Calculated properties

With LDA, we obtain for Hf2Te (I4/mmm) a computed energy gap of 0.00 eV.